Computed values

I4/mmm NbGa$_3$(112) with a Fm$\bar{3}$m Al(111) overlayer, fit 3 | r2SCAN+rVV10 | ideal work of separation (W$_{sep}$) 2.30 J/m² | shortest interatomic distance across the interface 2.73 Å | contact potential difference V$_{CPD}$ -0.266 eV
Pmc21 AlGaN2(100) [wurtzite (11-20)] on Cmcm MgTi2O5(001), fit 2 | r2SCAN+rVV10 with HSE06 band edges | ΔE$_v$ (AlGaN$_2$ relative to MgTi$_2$O$_5$) 1.99 eV | ΔE$_c$ (AlGaN$_2$ relative to MgTi$_2$O$_5$) 1.93 eV
Fm$\bar{3}$m NdTe(100) with a Pm$\bar{3}$m Ni$_3$Si(100) overlayer | r2SCAN+rVV10 | ideal work of separation (W$_{sep}$) 2.62 J/m² | shortest interatomic distance across the interface 2.53 Å | contact potential difference V$_{CPD}$ 1.90 eV
rhombohedral perovskite-structured LaAlO$_3$(10$\bar{1}$0)–Cr(110) interface | r2SCAN+rVV10 with HSE06 band edges | Schottky barrier to the conduction band 1.64 eV